Calculated properties

Calculations on a free-standing wire, 0.48 nm across and running along [100], of gold dialuminide (Fm-3m) (6 atoms/cell, cell formula Al₄Au₂) with r²SCAN yield an average bond length change upon relaxation from the ideal cut of -1.8 % and a maximum wire width measured from nucleus to nucleus of 3.0 angstrom.